DFT results

Task: estimate the r2SCAN on r2SCAN+rVV10 geometries result for a surface Co atom (bonded to 7 Si, and to Ni of the adsorbate; 0.5 Å below the adsorbate-free surface's top heavy atom) beside intact adsorbed NiCp2 on clean Si-Co-Si trilayer-terminated CoSi2(111) (adsorbed at a surface density of 0.91 × 10¹⁴ per cm²) (remark: partly dissociated, with a bond stretched by over 18%).
Answer: Bader charge of Co (ground state) -0.99 e and Bader charge of Co (with the core hole, counting its charge) -0.71 e

Task: estimate the r2SCAN meta-GGA result for a single interstitial Co atom in a-AlN (q = 0, mean over supercells) (remark: a learned potential made the glass).
Answer: Bader charge of Co (at the transition state of migration) -0.32 e, net spin moment (at the transition state of migration) 1 μB, distance from Co to its nearest atom (at the transition state of migration) 1.79 Å and strain energy of the glass (at the transition state of migration) 2.81 eV